DFT results

DFT-PBEsol gives B6Rh8Sr3 (space group Fmmm, no. 69) (r2SCAN-relaxed structure, a < b < c) a mean Fermi velocity of 4.58 ×10⁵ m/s.

r2SCAN with HSE06 band edges gives a P-for-O substitution (PO) in beta-gallium sesquioxide (Wyckoff 4i, first shell of 3 Ga, mean neighbour distance 1.87 Å, at the chemical-potential limit most favourable to the defect (P: -0.64 eV, O: -3.21 eV, zero = pure element)) (remark: not checked against measurements) a formation energy with Fermi level at valence band top (charge +2) of -0.78 eV, a formation energy with Fermi level at valence band top (charge +1) of 0.40 eV, a formation energy with Fermi level at valence band top (charge -1) of 7.64 eV and a formation energy with Fermi level in mid gap of 2.50 eV.

LAK on r2SCAN geometries predicts that an In atom (neighbours O at 2.05, 2.14, 2.16, 2.16 and 2.26 Å; nearest metal Ga at 2.97 Å; 2.91 Å from the defect) at interstitial H (charge 0; as H on metal; nearest metals Ga at 1.7 Å, Ga at 2.7 Å, In at 2.9 Å, Ga at 3.0 Å and Ga at 3.1 Å) in amorphous phase of In-Ga-Zn-O with 1:2:1 cation stoichiometry (remark: a learned potential made the glass; the isotropic part lacks core polarization; this form is never the stable one in HSE06) has an isotropic ¹¹⁵In hyperfine coupling of -32.5 MHz, a principal ¹¹⁵In hyperfine value (smallest in size) of -31.3 MHz, a principal ¹¹⁵In hyperfine value (middle in size) of -32.9 MHz and a principal ¹¹⁵In hyperfine value (largest in size) of -33.3 MHz.

DFT-r2SCAN predicts that As on N's site next to a vacancy of Ga in wurtzite GaN (space group P63mc) (net spin 1 μB at charge -2 and 0 μB at charge -3) (remark: one charge would lose its carrier to a band; such energies were too low in their lab check) has a vertical photoionization energy (electron release from charge -3) of 0.26 eV and a vertical emission energy if radiative (hole capture at charge -3) of 2.11 eV.

r2SCAN+rVV10 predicts that polar orthorhombic (Pca21) HfO2 with Cd on 6.25% of the cation sites and compensating vacancies on 3.12% of the O sites (stress-free, single Hf30Cd2O62 special quasirandom structure, collective polarization reversal through the Pbcm intermediate with oxygen crossing the cation planes) has a volume per cation site (at the transition state) of 32.76 Å³ and a calculated band gap (at the transition state) of 3.36 eV.

ωB97X-D3(BJ) predicts that gaseous InHI (name: hydridoiodoindium) has a In-H distance of 1.758 Å, a In-I distance of 2.650 Å and a H-In-I angle of 117 degrees.

PBE0-D3(BJ)//ωB97X-D3(BJ) gives the dissociation of CF3CHF into C2HF3 and F in the gas phase (parent molecule: 1,2,2,2-tetrafluoroethyl radical) (remark: not checked against measurements) a bond dissociation energy at 0 K of 2.94 eV.

r2SCAN with HSE06 band edges predicts that a substitutional H atom (HC) in diamond (carbon) (remark: such peaks were too low in GaN; this method missed its lab check on levels) has an emission peak if radiative (electron capture at charge 0) of 2.63 eV.

optB88-vdW//r2SCAN+rVV10 predicts that the reaction [C5H8O2]H* + RuO4 → [C5H8O2]ORuO2(OH)* at a full inhibitor layer of pivalic acid (bound by tBuCOOH + NH2* → C5H9O2* + NH3; 3.4 per nm²) on amorphous Si3N4 with surface densities of 4.3 NH2 and 4.3 NH per nm² (A = 1.16 nm² per cell) (remark: not checked against measurements; an unconfirmed saddle; its edge-sharing tetrahedra may be unusually reactive; one patch of a glass that a learned potential made; the slab has a lower form) has a transition-state energy (relative to the separated reactants) of 0.89 eV.

r2SCAN+rVV10 predicts that a free-standing (010) film of 4 cation layers cut from polar orthorhombic (Pca21) Hf0.5Zr0.5O2 (polar axis c, Hf and Zr in alternate planes, with 2 H2O taken up on each face per 27 Å² cell) (remark: not checked against measurements) has a mean bond length in cation layer 1 (counted from the surface, mean of both faces) of 2.132 Å and a mean bond length in cation layer 2 (counted from the surface, mean of both faces) of 2.142 Å.

PBEsol + Boltzmann transport with a constant mean free path gives CaAg2 (space group Imma) (r2SCAN structure, axes a < b < c) (remark: the same calculation in r2SCAN missed its lab check) an apparent carrier density from the size of the mean Hall coefficient at 295 K of 1.59 ×10²² cm⁻³ and a Hall mobility at 295 K per nm of mean free path of 2.59 cm²/(V s).

RPBE//rev-vdW-DF2 predicts that BH2 adsorbed on Cu(111) (remark: the same calculation in rev-vdW-DF2 missed its lab check) has a formation energy (against BH3(g) and H2(g)) of -0.36 eV.